InP, (C_P–C_P) defect complex, energetically preferred configuration in each charge state | HSE06 hybrid DFT (remark: the pair may not be bound) | min eig(P_ij), elastic dipole tensor, q = -2, E_F − E_VBM = 0 (positive for expansion) -19.8 eV | middle eigenvalue of the elastic dipole tensor, charge state -2, E_F at the valence band maximum (positive for lattice expansion) -18.2 eV | largest principal elastic dipole component, q = -2, Fermi level referenced to and set at the VBM (positive sign for lattice dilation) -18.2 eV
SiO2(101) (α-cristobalite, 4.9 single silanols/nm²), reaction O-H* + O-SiH2(NEt2)* → (O)2SiH2* + HNEt2 (later ligand exchange; following O-H* + SiH2(NEt2)2 → O-SiH2(NEt2)* + HNEt2; the grafted Si is bonded to one O of the surface), cell area 1.63 nm² | r2SCAN+rVV10 | highest occupied level of the slab relative to the vacuum level before the reaction -6.23 eV | vacuum-referenced LUMO level of the slab prior to the reaction -1.05 eV | energy of the slab's highest occupied state with respect to vacuum after reaction and desorption of any gaseous byproduct -8.03 eV | slab ε_LUMO referenced to the vacuum level (after the step, any evolved gas removed) -1.47 eV
In-Ga-Zn oxide (amorphous, 4:1:1 metal atomic ratio), O atom (bonded to 2 In and 1 Ga; 3.99 Å from the defect) at an O vacancy with one H 3.5 Å away (charge -1; as H on metal; the missing O was bonded to 2 In and 1 Ga; the metals nearest to the vacant site are In at 1.7 Å, In at 1.8 Å, In at 2.1 Å, In at 3.0 Å and In at 3.6 Å) | HSE06 on r2SCAN geometries (remark: such values missed their lab check; a learned potential made the glass; it may ionize in a larger cell; metals trap two of the electrons, and in HSE06 such forms are almost never as stable as charge +1) | ¹⁷O quadrupole coupling C_Q (eQV_zz/h) 4.69 MHz
4H-SiC, (As_Si–Mg_Si) defect complex, 4H polytype, charge -1, C1 symmetry, local vibrational mode: the 3rd highest of 5, mostly of atoms other than the defect's Mg, in a phonon gap | HSE06 at r2SCAN's lattice (remark: its lab check passed, but had no case like this; the structure may be metastable in r2SCAN) | mode frequency (harmonic) 709 cm^-1
hydroxylated anatase TiO2(001) surface (4.7 terminal OH/nm²), O atom (bonded to H and C, and to Ti of the surface) of intact adsorbed BuOH, adsorption density 0.78 nm⁻² | HSE06 ΔSCF on r2SCAN+rVV10 geometries (remark: the real surface's full reconstruction is left out) | O 1s core-level binding energy (CLBE, from the surface's pre-adsorption vacuum level, aligned to one measured peak) 539.14 eV | E_B(O 1s) − E_B(substrate O 1s) 3.38 eV
amorphous In-Ga oxide (In:Ga = 1:2), O atom (bonded to 1 In and 2 Ga; to 2 In and 2 Ga without the defect; 3.27 Å from the defect) at an O vacancy holding one H (charge -1; as H on metal; the missing O was bonded to 1 In and 2 Ga; nearest metals Ga at 1.8 Å, In at 2.1 Å, Ga at 2.4 Å, In at 3.0 Å and Ga at 3.6 Å) | LAK on r2SCAN geometries (remark: such values missed their lab check; a learned potential made the glass; it may ionize in a larger cell; metals trap two of the electrons, and in HSE06 such forms are almost never as stable as charge +1) | ¹⁷O quadrupole coupling C_Q (eQV_zz/h) -3.35 MHz
non-crystalline Al2O3 carrying 7.2 OH per nm² of surface, surface O atom (bonded to 3 Al; accepting an H bond from O; 2.9 Å below the adsorbate-free surface's top heavy atom) beside intact adsorbed W(CO)6, adsorption density 0.90 nm⁻² | r2SCAN+rVV10 (remark: one small patch, and a learned potential made the glass; the surface is metastable, as it has a lower form; a bond of the surface opens) | d_min(O–Al) 1.78 Å | longest O–Al bond length 1.99 Å | H···acceptor distance of the hydrogen bond accepted from O 1.54 Å
TiAlN2 (I41/amd), Sb on N's site, an ordered alloy | RPBE on r2SCAN geometries (remark: not checked against measurements) | defect formation energy of dissolved Sb, chemical potentials set by bulk Sb and N2 11.22 eV
clean InAs(110) surface, etch step *InBr + Br2(g) → *InBr-Br + Br (on 1 As), where Br is shared with In (Br2 splitting its Br-Br bond; once the site has reacted with 1 Br2), 1.57 nm² supercell | ωB97M-V//r2SCAN+rVV10 (remark: not checked against measurements; a barrierless path may exist; a higher saddle may lie on the way; a lower path may exist; the saddle covers only a later part of the step) | reaction barrier with respect to the path's starting point 0.28 eV | E_TS relative to the separated reactants -2.22 eV
amorphous oxide of In and Ga in the atomic ratio 1:1, O atom (bonded to 3 In; 2.89 Å from the defect) at an O vacancy (charge +2; the missing O was bonded to 3 In and 1 Ga; nearest metals In at 2.4 Å, In at 2.5 Å, Ga at 2.7 Å, In at 2.7 Å and Ga at 3.2 Å) | r2SCAN meta-GGA (remark: not checked against measurements; a learned potential made the glass; the structure isn't a minimum in HSE06; without the cell's charged background, about 0.2 eV higher per unit of positive charge; with the core hole its sign may differ) | O 1s binding energy shift in the initial-state approximation, relative to the O mean in the pristine film -0.51 eV | O 1s binding energy shift without final-state effects, relative to the same atom in the absence of the defect 0.39 eV
(Ta + Li)-doped rutile TiO2 (16-f.u. cell, Ti sites substituted with 3 Ta and 1 Li), energetically most favorable arrangement found, stress-free monoclinic cell (Cm) | DD-PBE0 on r2SCAN+rVV10 geometries (remark: not checked against measurements; the rutile cell can't hold a distortion that may lower it) | calculated band gap 3.2 eV
gaseous GaH2(NH3), name: amminedihydridogallium | binary-encounter-Bethe (BEB) theory on G0W0 levels//ωB97X-D3(BJ) (remark: not checked against measurements) | ⟨σ_ion v⟩ for Maxwellian electrons at kT_e = 2 eV 9.9e-16 m³/s | ⟨σ_ion v⟩ for Maxwellian electrons at kT_e = 3 eV 4.5e-15 m³/s | ⟨σ_ion v⟩ for Maxwellian electrons at kT_e = 5 eV 1.9e-14 m³/s | ⟨σ_ion v⟩ for Maxwellian electrons at kT_e = 10 eV 7.1e-14 m³/s
reaction in water of the H2PO4⁻ anion with the silicon nitride model compound Si(NHSiH3)2(NH2)-NH2 to break the Si–N bond, 3 extra explicit H2O, [etchant] = 1 M, associative pathway | ωB97M-V/SMD//B3LYP-D4 (remark: this method missed its lab check) | electronic energy of TS3 (Si-N bond cleavage) relative to the separated reactants -75.7 kJ mol⁻¹ | ΔE_elec of the product complex vs. separated reactants -118.9 kJ mol⁻¹
MgAl2O4 spinel (Fd-3m), Bi on Mg's site | HSE06 hybrid DFT (remark: spin-orbit coupling matters here, and is left out; the carriers may be the host's own; a charge may not be stable; the host's gap may be too narrow) | (3+/2+) level relative to the valence band maximum 0.78 eV | (3+/2+) level's depth below the conduction band minimum 6.40 eV
bare Pd(111) surface, N atom (bonded to 2 H and C) of intact adsorbed aniline, adsorption density 0.95 nm⁻² | r2SCAN+rVV10 | d_min(N–H) 1.01 Å | longest N–H bond length 1.02 Å | bonded N–C distance 1.37 Å | height z (z = 0 at the top heavy atom of the adsorbate-free surface) 2.7 Å
amorphous In-Ga oxide (In:Ga = 3:1), In atom (bonded to 5 O; to 6 O without the defect; 2.29 Å from the defect) at an O vacancy (charge +2; the missing O was bonded to 3 In; nearest metals In at 2.2 Å, In at 2.3 Å, In at 2.4 Å, Ga at 3.6 Å and Ga at 3.8 Å) | HSE06 on r2SCAN geometries (remark: such values missed their lab check, which had only other elements; a learned potential made the glass; includes a lasting rearrangement of the glass) | ¹¹⁵In nuclear quadrupole coupling constant (C_Q) 178 MHz
SnF4(001) surface, reaction Sn* + 4 F* + 4 CH3COOH(g) → Sn vacancy + Sn(CH3COO)4(g) + 4 HF(g) at a top Sn atom (originally bonded to 6 F), 1.65 nm² supercell | HSE06-D3(BJ)//r2SCAN+rVV10 (remark: r2SCAN+rVV10 missed its lab check on which materials etch) | overall reaction energy, normalized per atom removed 3.56 eV
amorphous oxide of In and Zn in the atomic ratio 2:1, In atom (bonded to 5 O; 3.56 Å from the defect) at interstitial H (charge +1; as a hydroxyl; nearest metals In at 2.6 Å, In at 2.6 Å, In at 2.6 Å, In at 2.7 Å and Zn at 2.8 Å) | LAK on r2SCAN geometries (remark: such values missed their lab check, which had only other elements; a learned potential made the glass; includes a lasting rearrangement of the glass) | ¹¹⁵In nuclear quadrupole coupling constant (C_Q) 168 MHz
the gas-phase protolysis Pt(CH3)CpF2 + HF → PtCpF3 + CH4 | transition-state theory with Eckart tunneling on ωB97M-V//ωB97X-D3(BJ) (remark: this method missed its lab check on rates) | log10 of the fraction of collisions leading to reaction at 100 °C (high-pressure limit) -34.1 | log10 of the fraction of collisions leading to reaction at 200 °C (high-pressure limit) -27.6 | log10 of the fraction of collisions leading to reaction at 300 °C (high-pressure limit) -23.4 | log10 of the fraction of collisions leading to reaction at 400 °C (high-pressure limit) -20.5
Ge(111), with one H on each top Ge atom, after adsorbing 2.4 HCl per nm², 1.25 nm² cell | r2SCAN+rVV10 (remark: a rebuilt layer, which a real surface needn't reach) | number of broken back bonds per cell 3
clean molybdenum (110) surface, ordered monolayer of C6H6O (R-OH → RO* + ½ H2, R = phenyl), surface density 4.09 molecules per nm², 2 in each cell | r2SCAN+rVV10 on rev-vdW-DF2 geometries (remark: not checked against measurements) | surface work function prior to functionalisation 4.77 eV
pristine Ir(111), band of the bend of CH bonded to two C and Co (the 5th highest in wavenumber of 6 such; 2 modes per cell) at the reacting site after the step CoCp(CO)2 → Co(C5H5)(CO)* + CO*, 1.0 nm² surface cell | rev-vdW-DF2 (remark: such values missed their lab check in r2SCAN+rVV10; the product may have lower forms) | harmonic vibrational frequency (intensity-weighted average) 918 cm^-1
hydroxylated m-HfO2(001) slab with 7.6 bridge-bonded OH per nm² of surface, C atom (bonded to O and 2 C) of intact adsorbed hexafluoroacetylacetone (enol), adsorption density 0.95 nm⁻² | PBEsol ΔSCF on r2SCAN+rVV10 geometries (remark: not checked against measurements; at best metastable, as a reacted form is lower) | XPS chemical shift of C 1s referenced to C bound to O and 2 C in gaseous Hhfac, with bond lengths to heavy atoms of 1.31, 1.36 and 1.52 Å -2.51 eV
AlN(10-10), with one OH on each top Al and one H on each top N, loss peak (mostly the N-H stretch of weakly hydrogen-bonded NH bonded to three Al) in the infrared difference spectrum (after less before, reacting groups only, field normal to the surface, 20 cm-1 line width) of the step O-H* + HfCl4 → O-HfCl3* + HCl, 0.9 nm² cell | r2SCAN+rVV10 (remark: the product may have lower forms) | harmonic normal-mode frequency 3338 cm^-1